{"compound": "Y₅GaTe₅", "space_group": "C2/m", "system": "temperature: 300", "method": "Boltzmann equation in PET-MAD, on a structure that the potential relaxed and DFT didn't", "mean relative phonon linewidth at 300 K (BTE, machine-learning potential) [%]": 1.45, "off-diagonal share of the lattice thermal conductivity at 300 K in an MLIP-based BTE calculation [%]": 4.59, "Γ_4ph/Γ_total of heat-carrying modes (300 K, BTE, ML potential) [%]": 11.6, "Λ_50 at 300 K (phonon BTE, MLIP) [nm]": 17.7}
{"compound": "Mn₂TiO₆", "space_group": "P-31m", "system": "temperature: 300", "method": "Boltzmann equation in PET-OMat, on a structure that the potential relaxed and DFT didn't", "mean relative phonon linewidth at 300 K (BTE, machine-learning potential) [%]": 1.60, "off-diagonal share of the lattice thermal conductivity at 300 K in an MLIP-based BTE calculation [%]": 5.00, "Γ_4ph/Γ_total of heat-carrying modes (300 K, BTE, ML potential) [%]": 10.0, "Λ_50 at 300 K (phonon BTE, MLIP) [nm]": 15.4}
{"compound": "Pt₂Te₂Se", "space_group": "R-3m", "system": "temperature: 300", "method": "Boltzmann equation in PET-OMAD, on a structure that the potential relaxed and DFT didn't", "mean relative phonon linewidth at 300 K (BTE, machine-learning potential) [%]": 0.96, "off-diagonal share of the lattice thermal conductivity at 300 K in an MLIP-based BTE calculation [%]": 3.95, "Γ_4ph/Γ_total of heat-carrying modes (300 K, BTE, ML potential) [%]": 7.3, "Λ_50 at 300 K (phonon BTE, MLIP) [nm]": 23.4}
{"compound": "alpha-silver orthovanadate", "system": "temperature: 300", "method": "Boltzmann equation in PET-MAD, on a structure that the potential relaxed and DFT didn't", "mean relative phonon linewidth at 300 K (BTE, machine-learning potential) [%]": 14.90}
{"compound": "Ge₃Te₄", "space_group": "R-3m", "system": "temperature: 300", "method": "Boltzmann equation in PET-MAD, on a structure that the potential relaxed and DFT didn't", "mean relative phonon linewidth at 300 K (BTE, machine-learning potential) [%]": 1.88, "off-diagonal share of the lattice thermal conductivity at 300 K in an MLIP-based BTE calculation [%]": 5.89, "Γ_4ph/Γ_total of heat-carrying modes (300 K, BTE, ML potential) [%]": 9.1, "Λ_50 at 300 K (phonon BTE, MLIP) [nm]": 16.7}
{"compound": "Li5InS4", "space_group": "P21/m", "system": "temperature: 300", "method": "Boltzmann equation in PET-MAD, on a structure that the potential relaxed and DFT didn't", "mean relative phonon linewidth at 300 K (BTE, machine-learning potential) [%]": 29.03}
{"compound": "Y₂GaP", "space_group": "Cmcm", "system": "temperature: 300", "method": "Boltzmann equation in PET-MAD, on a structure that the potential relaxed and DFT didn't", "mean relative phonon linewidth at 300 K (BTE, machine-learning potential) [%]": 0.90, "off-diagonal share of the lattice thermal conductivity at 300 K in an MLIP-based BTE calculation [%]": 1.00, "Γ_4ph/Γ_total of heat-carrying modes (300 K, BTE, ML potential) [%]": 10.0, "Λ_50 at 300 K (phonon BTE, MLIP) [nm]": 34.2}
{"compound": "CuCrTeO6", "space_group": "P42nm", "system": "temperature: 300", "method": "Boltzmann equation in PET-OMat, on a structure that the potential relaxed and DFT didn't", "mean relative phonon linewidth at 300 K (BTE, machine-learning potential) [%]": 1.06, "off-diagonal share of the lattice thermal conductivity at 300 K in an MLIP-based BTE calculation [%]": 1.54, "Γ_4ph/Γ_total of heat-carrying modes (300 K, BTE, ML potential) [%]": 5.7, "Λ_50 at 300 K (phonon BTE, MLIP) [nm]": 53.8}